Computed values

crystal	system	functional	remark	result
H2O* → OH* + H* on Ru(0001) precovered with 6.9 CH3/nm²	slab cell with a surface area of 1.02 nm²	harmonic transition-state theory on rev-vdW-DF2	this method missed its lab check on clean surfaces' barriers; any barrier to entering the layer is left out	log10 of the reaction probability per collision from the gas (300 °C, if the layer doesn't block it) -3.4
the reaction MoO2F2* → MoOF2* + O* on Mo(110) precovered with 10.7 F per nm²	1.12 nm² cell	harmonic transition-state theory on optB88-vdW//rev-vdW-DF2	the same calculation in rev-vdW-DF2 missed its lab check on clean surfaces' barriers; the layer has a lower arrangement that the search missed; the layer rearranges into a higher form than its reference, and a lower one may exist; only an estimate, as no saddle converged; may be too fast, as any rise to the separated fragments isn't counted	log10 of the reaction probability per collision from the gas (300 °C, if the layer doesn't block it) 0.0
Rh(acac)3* → Rh(acac)2* + acac* on B-precovered Rh(211) (11.2 B/nm²)	1.78 nm² cell, acac: acetylacetonate	harmonic transition-state theory on optB88-vdW//rev-vdW-DF2	the same calculation in rev-vdW-DF2 missed its lab check on clean surfaces' barriers; DFT didn't follow the whole path; may be too fast, as any rise to the separated fragments isn't counted	log10 of the reaction probability per collision from the gas (300 °C) 0.0
HCHO* dissociating to CH2* + O* on Ir(111) at 2.5 Me-amd/nm²	1.61 nm² cell, Me-amd: N,N'-dimethylacetamidinate	harmonic transition-state theory on rev-vdW-DF2	this method missed its lab check on clean surfaces' barriers; any barrier to entering the layer is left out	log10 of the reaction probability per collision from the gas (300 °C, if the layer doesn't block it) -4.1
fragmentation of adsorbed SiH2Cl2 into adsorbed SiH2Cl and one chlorine adatom on the Si-terminated (111) face of C54 TiSi2 precovered with fluorine at an areal density of 15.4 atoms/nm²	slab cell with a surface area of 1.36 nm²	harmonic transition-state theory on rev-vdW-DF2	this method missed its lab check on clean surfaces' barriers; the layer has a lower arrangement that the search missed; the surface itself rearranges; counts from the reactant's rearranged layer; may include a further rebuilding of the surface	log10 of the reaction probability per collision from the gas (300 °C, if the layer doesn't block it) -15.7
reaction IrF6* → IrF5* + F* on Si-terminated IrSi(011) (axes b < a < c) precovered with 7.6 CH3 per nm²	slab cell with a surface area of 1.57 nm²	harmonic transition-state theory on RPBE//rev-vdW-DF2	the layer rearranges into a higher form than its reference, and a lower one may exist; any barrier to entering the layer is left out; may be too fast, as any rise to the separated fragments isn't counted	log10 of the reaction probability per collision from the gas (300 °C, if the layer doesn't block it) -1.7